Simulation summary

1. HfO4Zr (space group Pc, monoclinic), Sc-W pair (ScHf–WHf), polar orthorhombic phase, Hf and Zr in alternate (001) planes, charge +1, atom: O with 1 W at 1.81 Å, 1 Zr at 2.36 Å and 1 Sc at 2.38 Å, 1.8 Å from the defect: DFT-r2SCAN Bader charge of O (ground state) -1.11 e, change in the Bader charge of O (from the perfect crystal) 0.21 e
2. (101) surface of α-cristobalite SiO2 with a single-silanol density of 4.9 nm⁻², surface O atom (bonded to Si, and to Hf of the adsorbate; 0.4 Å below the adsorbate-free surface's top heavy atom) beside the adsorbed product of the step O-Hf(NEtMe)3* + O → O-HfO(NEtMe)2* + NEtMe (earlier: Hf(NEtMe)4 binds at O-H and loses NEtMe as HNEtMe), surface concentration Γ = 0.61 nm⁻²: r²SCAN on r²SCAN+rVV10 geometries (remark: the product may have lower forms) Bader charge of O (ground state) -1.49 e, Bader charge of O (with the core hole, counting its charge) -0.84 e
3. bare m-HfO2(001) surface, O atom (bonded to C and Si, and to 2 Hf of the surface) of intact adsorbed Si(OEt)4, surface concentration Γ = 0.95 nm⁻²: r²SCAN on r²SCAN+rVV10 geometries (remark: the surface is metastable, as it has a lower form; partly dissociated, with a bond stretched by over 18%; at best metastable, as a reacted form is lower) Bader charge of O (ground state) -1.31 e, Bader charge of O (with the core hole, counting its charge) -0.79 e, adsorbate's gain of Bader electrons with the core hole (which overstates the charge transfer) 0.20
4. hexagonal La2O3, Al-vacancy pair (AlLa–VO), charge +2, on the O site with 6 La at 2.73 Å and the O site with 4 La at 2.37 to 2.45 Å, atom: O with 1 Al at 1.80 Å and 3 La at 2.45 to 3.00 Å, 1.8 Å from the defect: DFT-r2SCAN Bader charge of O (ground state) -1.53 e, change in the Bader charge of O (from the perfect crystal) -0.17 e
5. hydroxylated monoclinic ZrO2 (-111) facet with 4.5 μ-OH groups per nm², O atom (bonded to C and Si; one of 3 alike) of intact adsorbed (3-aminopropyl)triethoxysilane, surface concentration Γ = 0.75 nm⁻²: r²SCAN on r²SCAN+rVV10 geometries (remark: a bond of the surface opens) Bader charge of O (ground state) -1.39 e, Bader charge of O (with the core hole, counting its charge) -0.79 e, adsorbate's gain of Bader electrons with the core hole (which overstates the charge transfer) 0.08, range of the initial-state O 1s shifts over the like atoms (highest less lowest) 0.21 eV
6. sapphire (Al2O3), C-La pair (CAl–LaAl), charge -1, atom: O with 1 C at 1.38 Å, 2 Al at 1.95 Å and 1 La at 2.20 Å, 1.4 Å from the defect: DFT-r2SCAN Bader charge of O (ground state) -1.45 e, change in the Bader charge of O (from the perfect crystal) 0.22 e
7. cubic Sc2O3 (space group Ia-3), vacancy of Sc next to interstitial H, charge 0, on the Sc site with 6 O at 2.08 to 2.16 Å, atom: O with 3 Sc at 2.01 to 2.04 Å, 2.4 Å from the defect: DFT-r2SCAN Bader charge of O (ground state) -1.33 e, change in the Bader charge of O (from the perfect crystal) 0.05 e
8. hydroxylated β-Ga2O3(010), with 5.8 terminal OH and 5.8 bridging OH per nm², surface O atom (bonded to 2 Ga, and to Ga of the adsorbate; 1.8 Å below the adsorbate-free surface's top heavy atom) beside the adsorbed product of the step O-GaEt2* + H2O → O-GaEt(OH)* + C2H6 (earlier: GaEt3 binds at O-H and loses Et as C2H6), coverage 0.73 per nm²: r²SCAN on r²SCAN+rVV10 geometries (remark: the product may have lower forms) Bader charge of O (ground state) -1.28 e, Bader charge of O (with the core hole, counting its charge) -0.77 e
9. bare TiO2 rutile (110) surface, O atom (in C5H7O2; bonded to C, and to Ti of the surface; one of 2 alike) of reacted acetylacetone (enol) (split into C5H7O2 (on Ti) and H (on O)), surface concentration Γ = 0.87 nm⁻²: r²SCAN on r²SCAN+rVV10 geometries (remark: other products may be lower) Bader charge of O (ground state) -1.22 e, Bader charge of O (with the core hole, counting its charge) -0.74 e, adsorbate's gain of Bader electrons with the core hole (which overstates the charge transfer) 0.27, range of the initial-state O 1s shifts over the like atoms (highest less lowest) 0.06 eV
10. hydroxylated wurtzite-phase ZnO(10-10) carrying 3.0 terminal and 3.0 bridging OH with 3.0 co-adsorbed H2O per nm², surface O atom (bonded to Zn, and to W of the adsorbate; 0.2 Å above the adsorbate-free surface's top heavy atom) beside the adsorbed product of the step O-H* + WF6 → O-WF5* + HF, surface concentration Γ = 0.75 nm⁻²: r²SCAN on r²SCAN+rVV10 geometries (remark: the product may have lower forms; less sure, as electrons probably drifted into a level that the hole pulls down) Bader charge of O (with the core hole, counting its charge) -0.65 e